Computed values

Calculations on a neutral Si vacancy (next to 3 Mo, 5 Si and 2 Zr) in Zr2MoSi6 in C222 (36-atom cell) with r²SCAN yield a density of states within about 0.4 eV of the Fermi energy of 0.334 states/eV per atom.

Calculations on CaGdLi2Pb2 in C2/m with HSE yield a mean atomic volume of 25.4 A^3/atom.

Calculations on Hg at the Al position (next to 5 Al, 4 Co and 1 Sc) in Al8Co4Sc in Immm (substituted fraction x = 1/16) with GGA-PBEsol (remark: doubtful: it relaxed to a cell whose proportions differ from the given one's by over 8%) yield an energy of substitution of 1.12 eV.

Calculations on La2Ni2Sn in P4/mbm with MS0 (remark: doubtful: it includes the strain energy of another functional's geometry) yield a formation enthalpy of -0.51 eV/atom.

Calculations on a neutral Ir monovacancy in InIrO4 in P2/c (calculated in a cell of 24 atoms) with GGA-PBEsol yield a density of states within about 0.4 eV of the Fermi energy of 0.663 states/eV per atom.

Calculations on a neutral Ta vacancy (next to 4 Ta and 12 V) in Ta3V8Au in P3m1 (36-atom cell) with HSE yield a density of states within about 0.4 eV of the Fermi energy of 0.740 states/eV per atom.

With GGA-PBEsol, we obtain for the (11-20) surface of Al2Cu2Pt in P3m1 (thickness t = 6.1 Å) an E_vac − EF of 4.69 eV.

Calculations on the (010) surface of Hf2In3Zr in Cmmm (thickness t = 6.6 Å) with r²SCAN yield a specific surface energy of 1.48 J m⁻².

Calculations on W at the Fe position (site 5 of 7) in Co2Fe11NiPt2 in Pmm2 (substituted fraction x = 1/22) with GGA-PBEsol (remark: doubtful: it relaxed to a cell whose proportions differ from the given one's by over 8%) yield an energy of substitution of 0.48 eV.

With HSE06+D3, we obtain for a sheet of In2S2Se in R-3m (2 layers) (remark: doubtful: the cells may differ in a second way, such as a distortion that only some of them made, so their differences needn't come from the stated change) an effective mass of electrons of 0.29 mₑ.

With r²SCAN+D3(BJ)-ATM, we obtain for the (11-20) surface of BeK4P2 in R-3m (thickness t = 11.0 Å) a conduction band minimum below the vacuum level of 1.69 eV.

Calculations on neutral Rh on the Sc site in LaRhScSi2 in I-4m2 (25 atoms per supercell, pure elements as reference) with HSE (remark: doubtful: it includes the strain energy of another functional's geometry) yield a formation energy E_f of -0.72 eV.